DFT results

We ran r²SCAN on Lu4Cu3ZnSn4 (space group P3m1) and found that its Drude plasma frequency calculated with r2SCAN is 3.10 eV, its line resistivity at 8 nm linewidth and 300 K (square cross-section, r2SCAN) is 37.8 μΩ·cm, its Ziman resistivity ρe-ph at T = 77 K (r²SCAN) is 5.63 μΩ·cm, its Drude relaxation time at 300 K (r2SCAN) is 17.5 fs, its temperature coefficient of the phonon-limited resistivity at 300 K in r2SCAN is 0.348 % per K and its ρ_max/ρ_min over crystal directions in r2SCAN is 3.78.
When Pt5P5HS5Cl2 (space group #9) is calculated with r²SCAN, the E_f is -0.64 eV atom⁻¹.
When the magnesium mercury cadmium selenide MgHg2CdSe4 (space group #121) is calculated with strained cells' levels (r²SCAN, without spin-orbit coupling), the deformation potential constant E1 for electrons is 3.8 eV.
We ran r²SCAN, averaged at 300 K, over all directions on CaAl2GeO6 (space group #14) and found that its ⟨mh*⟩ is 4.98 m_e.
When Mg2Si2C2O3 (space group #164) is calculated with HSE, the calculated smallest direct gap is 3.19 eV.
When CsCuPTeSe2 (space group #14) is calculated with r²SCAN, the E_f is -0.57 eV atom⁻¹.
When the titanium niobium aluminum boride TiNb2AlB8 (space group #191) is calculated with r²SCAN, the atomic volume is 8.9 Å³ per atom.
When intermetallic BaAg9 (space group #65) is calculated with r²SCAN+rVV10, the density is 9.09 g/cm3, the E_compound − E_competing phases is 24 meV per atom, the crystal binding energy relative to isolated atoms is 3.13 eV atom⁻¹ and the total DOS at the Fermi energy is 0.31 per eV per atom.
We ran Meep, on r²SCAN with the gap of HSE06 on Sr5La19Bi3S29 (space group P1) and found that its WGP extinction ratio at 248 nm is 50.4 dB and its wire-grid transmission for the passed polarisation at 248 nm is 41 %.
We ran HSE on half-Heusler TiCoAs (space group F-43m) and found that its calculated band gap is 1.75 eV.
We ran r²SCAN on Al2GeAs (space group #115) and found that its root mean square Fermi velocity is 8.61 10⁵ m/s, its plasma frequency for light polarized along a is 5.09 eV, its unscreened plasma frequency along b is 5.09 eV and its intraband plasma frequency for c-axis polarisation is 1.50 eV.
We ran r²SCAN+rVV10 on intermetallic Cs6Ba2Pd (space group #164) and found that its E_f is -0.09 eV atom⁻¹.
We ran r²SCAN on the (001) facet of niobium copper boride Nb3CuB3 (space group #63) and found that its surface energy σ is 2.85 J m⁻².
We ran HSE on CdInPS (space group #156) (temperature: 300) and found that its maximum directional lattice thermal conductivity κ_lat at T = 300 K (BTE with HSE06 force constants) is 22.11 W/m·K, its κL,avg (300 K, isotopically pure, BTE, HSE06) is 22.57 W/m·K, its four-phonon scattering fraction for heat-carrying phonons at 300 K (BTE, HSE06) is 21.4 %, its MFP below which phonons contribute 50% of κ_lat at 300 K (HSE06, BTE) is 331.0 nm, its BTE-calculated a-axis lattice thermal conductivity κL at T = 300 K at the HSE06 level is 22.11 W/m·K and its bb component of the lattice thermal conductivity tensor at 300 K (BTE with HSE06 force constants) is 22.11 W/m·K.
When the titanium vanadium oxide TiVO3 (space group #161) is calculated with r²SCAN, the maximum local moment m_max is 1.76 μ_B, the magnetisation μ0M is 0.00 T and the ferromagnetic stabilization energy relative to the lowest competing magnetic order is -116 meV per magnetic atom.
When the sodium silver iodide NaAgI2 (space group #123) is calculated with DD-r²SCANH with spin-orbit coupling, the smallest vertical gap relative to the band gap Eg, both from DD-r2SCANH is 1.01 eV.